First-principles data

According to r2SCAN, orthorhombic Ti-V-Ni-Pd compound Ti5VNiPd in Pmm2, orthorhombic (+3% equibiaxial strain in (100)) has a largest Ti–ligand distance in the first coordination shell of 3.123 Å and a perpendicular strain ε⊥ along the (100) normal of -2.503 %.

At the HSE06 level, ramsdellite titanium dioxide in Pnma, orthorhombic (under 10 GPa pressure) shows a largest Ti–ligand distance in the first coordination shell of 2.064 Å and a volume strain εV of -9.249 %.

At the r2SCAN level, orthorhombic titanium molybdenum aluminum nitride Ti2MoAlN2 in Imm2, orthorhombic (under 16 GPa pressure) shows a largest Ti–ligand distance in the first coordination shell of 2.049 Å and a volume strain εV of -7.072 %.

According to r2SCAN, orthorhombic hafnium titanium nitride HfTi2N2 in Immm, orthorhombic (under 10 GPa pressure) has a largest Ti–ligand distance in the first coordination shell of 2.077 Å and a volume strain εV of -4.250 %.

At the r2SCAN level, orthorhombic Ti2BN in Cmcm, orthorhombic shows a largest Ti–ligand distance in the first coordination shell of 2.174 Å.

According to r2SCAN, TiNb2Al9 in Fmmm (at 5 GPa) has a largest Ti–ligand distance in the first coordination shell of 2.838 Å and a volume strain εV of -3.542 %.

At the r2SCAN level, orthorhombic titanium vanadium silicide Ti2VSi3 in Amm2, orthorhombic shows a largest Ti–ligand distance in the first coordination shell of 2.915 Å.

At the r2SCAN level, monoclinic aluminum gallium titanium oxide AlGa3TiO8 in Cm, monoclinic (under 5 GPa pressure) shows a largest Ti–ligand distance in the first coordination shell of 1.976 Å and a volume strain εV of -2.950 %.

At the r2SCAN level, TiSi2-type titanium digermanide (-1% equibiaxial strain in (100)) shows a largest Ti–ligand distance in the first coordination shell of 2.917 Å and a perpendicular strain ε⊥ along the (100) normal of 0.449 %.

At the r2SCAN level, tialite (aluminum titanate) (-2% [001] uniaxial strain) shows a largest Ti–ligand distance in the first coordination shell of 2.108 Å and a ⟨ε⊥⟩ of 0.514 %.

At the r2SCAN level, Zr2TiNb6 in Fmmm shows a largest Ti–ligand distance in the first coordination shell of 3.318 Å.

According to r2SCAN, D0a TiCu3 (-2% [010] uniaxial strain) has a largest Ti–ligand distance in the first coordination shell of 2.640 Å and a ⟨ε⊥⟩ of 0.703 %.

According to r2SCAN, orthorhombic titanium molybdenum silicide Ti3MoSi2 in Fmm2, orthorhombic (-1% [010] uniaxial strain) has a largest Ti–ligand distance in the first coordination shell of 3.305 Å and a ⟨ε⊥⟩ of 0.244 %.

At the r2SCAN level, HfTi2V6Mn3 in Immm (-1.2% biaxial strain in the (001) plane) shows a largest Ti–ligand distance in the first coordination shell of 3.024 Å and a perpendicular strain ε⊥ along the (001) normal of 0.928 %.

According to r2SCAN, orthorhombic Ti-Ru compound Ti3Ru in Immm, orthorhombic (+2% equibiaxial strain in (001)) has a largest Ti–ligand distance in the first coordination shell of 3.334 Å and a perpendicular strain ε⊥ along the (001) normal of -1.513 %.

At the r2SCAN level, orthorhombic Ti-W-Co-Cu compound TiWCoCu in Pmmm, orthorhombic shows a largest Ti–ligand distance in the first coordination shell of 2.721 Å.

At the r²SCAN+D3(BJ) level, monoclinic zirconium titanium telluride ZrTiTe4 in C2/m, monoclinic (under 3 GPa pressure) shows a largest Ti–ligand distance in the first coordination shell of 2.767 Å and a volume strain εV of -7.774 %.

At the r²SCAN+D3(BJ) level, TiPtSSe3 in Pm (+1.5% biaxial strain in the (100) plane) shows a largest Ti–ligand distance in the first coordination shell of 2.684 Å and a perpendicular strain ε⊥ along the (100) normal of -1.517 %.

At the r2SCAN level, MgScTiCSn in Pmmm (+0.75% uniaxial strain along [010]) shows a largest Ti–ligand distance in the first coordination shell of 2.136 Å and a ⟨ε⊥⟩ of -0.119 %.

At the r2SCAN level, FeB-type titanium monosilicide (+1% equibiaxial strain in (001)) shows a largest Ti–ligand distance in the first coordination shell of 2.760 Å and a perpendicular strain ε⊥ along the (001) normal of -0.495 %.

According to r2SCAN, orthorhombic titanium nickel germanide TiNiGe in Pnma, orthorhombic (+1.5% equibiaxial strain in (001)) has a largest Ti–ligand distance in the first coordination shell of 3.022 Å and a perpendicular strain ε⊥ along the (001) normal of -1.103 %.

According to r2SCAN, orthorhombic Sc-Zr-Ti-Co compound Sc3Zr2TiCo6 in Cmmm, orthorhombic (+2.4% equibiaxial strain in (001)) (remark: doubtful) has a largest Ti–ligand distance in the first coordination shell of 2.707 Å.

According to r2SCAN, HfTiRuPtSb2 in Cc (+0.8% uniaxial strain along [010]) has a largest Ti–ligand distance in the first coordination shell of 3.228 Å and a ⟨ε⊥⟩ of -0.243 %.

According to r2SCAN, tetragonal perovskite barium titanate (-1.6% equibiaxial strain in (110)) (remark: doubtful: two programs disagree under PBEsol) has a largest Ti–ligand distance in the first coordination shell of 2.207 Å.